Calculated properties

Compound & Space group & Case & Functional & Remark & Result \\
\hline
silicon carbodiimide nitride (Si$_2$CN$_4$) & Aea2, No. 41 & gadolinium replacing carbon & r2SCAN meta-GGA & - & nearest-neighbor Gd-N distance (charge state 0) 2.06 Å; displacement of Gd from the lattice site in charge state 0 1.78 Å; nearest-neighbor Gd-N distance (charge state -1) 2.04 Å; displacement of Gd from the lattice site in charge state -1 1.88 Å \\
reaction Ni(dmap)2* → Ni(dmap)* + dmap* on Al/Ni-terminated NiAl(110) precovered with 1.2 dmap per nm² & - & 1.64 nm² cell, dmap: 1-dimethylamino-2-propoxide & harmonic transition-state theory on r2SCAN+rVV10//rev-vdW-DF2 & the same calculation in rev-vdW-DF2 missed its lab check on clean surfaces' barriers; the layer has a lower arrangement that the search missed; the search may have missed a lower arrangement of the layer; any barrier to entering the layer is left out; may be too fast, as any rise to the separated fragments isn't counted; DFT didn't follow the whole path & log10 of the reactive sticking coefficient at 300 °C, neglecting site blocking by the layer 0.0 \\
regular As-As bond with added H and F near the interface of Al2O3 on As-terminated In0.5Ga0.5As(001) & - & interface 1 (Al$_2$O$_3$ on the upper As-terminated In$_{0.5}$Ga$_{0.5}$As(001) face), 1.2 Å into the In$_{0.5}$Ga$_{0.5}$As & HISS & one site in one model; the defect moves or rebonds away from this site; includes a wider rearrangement of the stack; not checked against measurements & E$_b$ relative to isolated H and F atoms (positive if bound), charge state q = +2 before and after binding 7.61 eV \\
aqueous [Te(C6H6O7)(OH)2(H2O)] & - & distorted octahedral, singlet, ligand bound by 1 alcohol O and 2 carboxyl O, protonated at carboxyl O ×2; ligand, in any protonation state: citrate & B3LYP-D4/C-PCM with no outer waters & - & highest harmonic frequency 3831 cm⁻¹ \\